RPBE ΔSCF on r2SCAN+rVV10 geometries gives an N atom (bonded to 2 N, and to Co of the surface) of intact adsorbed benzotriazole on bare (0001)-oriented cobalt surface (1.19 nm⁻² coverage) (remark: its lab check passed, but had no case like this) an EB(N 1s) (EF = 0, calibrated to one experimental line) of 399.44 eV.